* α-cristobalite SiO2(101) slab bearing 4.9 single silanols (≡Si-OH) per square nanometer of surface, band of the Si-O stretch of OH bonded to Si (mixed with the bend of OH bonded to Si; motion of the slab's own bonds; 5 modes per cell) at the reacting site before the step O-H* + BCl3 → O-BCl2* + HCl, in-plane cell area of 1.6 nm²: rev-vdW-DF2 (remark: such values missed their lab check in r2SCAN+rVV10) intensity-weighted band center in the harmonic approximation 894 cm⁻¹